Simulation summary

| Formula | Symmetry | Functional | Volume-normalized absorption cross section of a small nanosphere in water (400–700 nm) [μm²/μm³] | Volume-normalized absorption cross section of a small nanosphere in water (700–1350 nm) [μm²/μm³] |
|---|---|---|---|---|
| Ba$_3$Zn$_2$Ge$_4$ | C2/m | r²SCAN | 13 | 5.1 |
| Ca$_3$Au$_8$Bi | P3m1 | r²SCAN | 23 | 4.0 |
| Sc$_6$CuZn$_5$ | Cmmm | r²SCAN | 18 | 8.9 |
| Ni$_2$CuIn | I4/mmm | r²SCAN | 22 | 5.5 |
| BiCuIn4Se8 | R3m | r2SCAN+rVV10 | 6.1 | 1.2 |
| La$_4$Ga$_2$O | I4/mmm | r²SCAN | 21 | 6.2 |
| tau7-Fe$_2$Al$_3$Si$_3$ | - | r²SCAN | 6.6 | 3.1 |
| BaAu$_4$Sn$_{12}$ | Im-3 | r²SCAN | 11 | 2.8 |
| Sr$_3$Au$_2$Zn$_4$ | C2/m | r²SCAN | 28 | 7.1 |
| TiCo$_5$Ga$_2$ | I4/mmm | r²SCAN | 11 | 4.8 |
| Bi | Im-3m | r2SCAN+rVV10 | 9.2 | 1.6 |
| Y$_2$RhIr$_3$Si$_4$ | P-4m2 | r²SCAN | 19 | 5.8 |
| Hf2Zn3Ga | Fmmm | r²SCAN | 14 | 5.7 |
| MgIn$_2$Ga$_6$ | P6/mmm | r²SCAN | 3.6 | 0.68 |
| La$_3$Cu$_3$Ga$_2$ | Cmcm | r²SCAN | 21 | 4.9 |
| NdFeSi | P4/nmm | r²SCAN | 18 | 6.9 |
| Hf$_2$CoP | P2$_1$/m | r²SCAN | 15 | 6.2 |
| Pd$_7$CuAg$_4$ | P-3m1 | r²SCAN | 20 | 4.6 |
| LaGa$_6$ | P4/nbm | r²SCAN | 10 | 3.1 |
| Y4AuPTe2 | P2/m | r2SCAN+rVV10 | 13 | 15 |
| Ta$_5$Nb$_2$ | I4/mmm | r²SCAN | 17 | 3.8 |
| D022 VAl$_3$ | - | r²SCAN | 7.5 | 2.1 |
| TiNbSi$_2$As$_2$ | P4mm | r²SCAN | 6.8 | 4.2 |
| NiRh$_4$ZnIn$_2$ | P4/mmm | r²SCAN | 17 | 4.5 |